First-principles data

DFT-PBEsol run on Cu4Zr2TeS5 in Cm (remark: doubtful: the cell and its end members may not have kept one structure) finished: mixing energy relative to Cu₂ZrTe₃ and Cu₂ZrS₃ in the C2/m structure = 12.77 meV/atom